Computed values

LiCaWF8 [I-4, tetragonal]; r²SCAN+U shifted to the HSE06 gap; n∞ 1.58; ε_inf 2.50; refractive index n (λ = 589 nm) 1.60; long-wavelength birefringence 0.051; birefringence (λ = 589 nm) 0.054; Abbe's number 55
AgScCr2O8 [I-4m2, tetragonal]; r²SCAN shifted to the HSE06 gap; n∞ 2.48; ε_inf 6.13; refractive index n (λ = 589 nm) 2.82; long-wavelength birefringence 0.098; birefringence (λ = 589 nm) 0.074; photon energy hν at the 1 per micron onset of direct absorption 2.20 eV
Li2CaPbF8 [I-4, tetragonal]; r²SCAN shifted to the HSE06 gap; n∞ 1.54; ε_inf 2.39; refractive index n (λ = 589 nm) 1.56; long-wavelength birefringence 0.024; birefringence (λ = 589 nm) 0.027; Abbe's number 45
Na2FeSe2 [Ibam]; r²SCAN shifted to the HSE06 gap; n∞ 2.31; ε_inf 5.34; refractive index n (λ = 589 nm) 2.85; long-wavelength birefringence 0.398; birefringence (λ = 589 nm) 1.339; photon energy hν at the 1 per micron onset of direct absorption 2.20 eV
Na2(HF2)F2 [P2/m]; r²SCAN shifted to the HSE06 gap; n∞ 1.37; ε_inf 1.88; refractive index n (λ = 589 nm) 1.39; long-wavelength birefringence 0.302; birefringence (λ = 589 nm) 0.348; Abbe's number 21
RbAcPdO3 [C2/m, monoclinic]; r²SCAN shifted to the HSE06 gap; n∞ 2.13; ε_inf 4.52; refractive index n (λ = 589 nm) 2.23; long-wavelength birefringence 0.289; birefringence (λ = 589 nm) 0.403; photon energy hν at the 1 per micron onset of direct absorption 3.10 eV
Ag2MnPuO6 [R-3, rhombohedral]; r²SCAN shifted to the HSE06 gap; n∞ 3.35; ε_inf 11.2; refractive index n (λ = 589 nm) 2.99; long-wavelength birefringence 0.247; birefringence (λ = 589 nm) 0.587; photon energy hν at the 1 per micron onset of direct absorption 1.16 eV
Tb3Au3Sb4 [I-43d, cubic]; r²SCAN shifted to the HSE06 gap (remark: 4f levels left out); n∞ 4.60; ε_inf 21.1; refractive index n (λ = 589 nm) 5.22; photon energy hν at the 1 per micron onset of direct absorption 1.25 eV; theoretical absorption threshold measured from the band-gap energy 0.31 eV; photon energy hν at the 10 per micron onset of direct absorption 1.61 eV
RbK3F4 [Cmmm]; r²SCAN shifted to the HSE06 gap; n∞ 1.40; ε_inf 1.97; refractive index n (λ = 589 nm) 1.41; long-wavelength birefringence 0.000; birefringence (λ = 589 nm) 0.000; Abbe's number 98
Na2CeP2 [P-3m1, trigonal]; r²SCAN shifted to the HSE06 gap; n∞ 3.04; ε_inf 9.24; refractive index n (λ = 589 nm) 3.67; long-wavelength birefringence 0.534; birefringence (λ = 589 nm) 0.621; photon energy hν at the 1 per micron onset of direct absorption 1.81 eV
RbIF4 [C2/c, monoclinic]; r²SCAN shifted to the HSE06 gap; n∞ 1.61; ε_inf 2.60; refractive index n (λ = 589 nm) 1.64; long-wavelength birefringence 0.126; birefringence (λ = 589 nm) 0.135; Abbe's number 35
Rb2InGaF6 [R-3, rhombohedral]; r²SCAN shifted to the HSE06 gap; n∞ 1.62; ε_inf 2.63; refractive index n (λ = 589 nm) 1.66; long-wavelength birefringence 0.008; birefringence (λ = 589 nm) 0.013; Abbe's number 24
Cu2HfSeS2 [C2/m, monoclinic]; r²SCAN shifted to the HSE06 gap; n∞ 2.89; ε_inf 8.36; refractive index n (λ = 589 nm) 3.39; long-wavelength birefringence 0.084; birefringence (λ = 589 nm) 0.284; photon energy hν at the 1 per micron onset of direct absorption 1.93 eV
RbLiBr2 [Cmcm]; r²SCAN+rVV10 shifted to the HSE06 gap; n∞ 1.66; ε_inf 2.75; refractive index n (λ = 589 nm) 1.68; long-wavelength birefringence 0.009; birefringence (λ = 589 nm) 0.010; Abbe's number 40
C13H13N3O6 [P-1, triclinic]; r²SCAN+rVV10 shifted to the HSE06 gap; n∞ 1.75; ε_inf 3.06; refractive index n (λ = 589 nm) 1.79; long-wavelength birefringence 0.280; birefringence (λ = 589 nm) 0.322; Abbe's number 23
AlSb [P42/mnm]; r²SCAN+rVV10 shifted to the HSE06 gap; n∞ 3.08; ε_inf 9.47; refractive index n (λ = 589 nm) 3.60; long-wavelength birefringence 0.090; birefringence (λ = 589 nm) 0.242; photon energy hν at the 1 per micron onset of direct absorption 2.18 eV; vs experiment: AlSb (F-43m): electronic permittivity 10.2 (optical dielectric constant); AlSb (cubic, F-43m): refractive index 3.3 (at 1058 nm)